{"compound": "hexagonal LiAgO", "space_group": "No. 194", "system": "on the lattice of NaLiO", "method": "WC", "calculated VBM–CBM gap [eV]": 0.00}
{"compound": "rhombohedral GeSi₂C₂", "space_group": "No. 160", "system": "at 1.5 GPa", "method": "GFN1-xTB (tight binding)", "remark": "doubtful: it relaxed to a cell whose proportions differ from the given one's by over 8%", "calculated VBM–CBM gap [eV]": 0.00}
{"compound": "beta-K₂CO₃", "system": "+1% uniaxial strain along [010]", "method": "HSE06@PBE", "calculated VBM–CBM gap [eV]": 5.88}
{"compound": "trigonal PdTeSe", "space_group": "No. 156", "system": "-1.5% biaxial strain in the (0001) plane", "method": "PBE+D2", "calculated VBM–CBM gap [eV]": 0.00}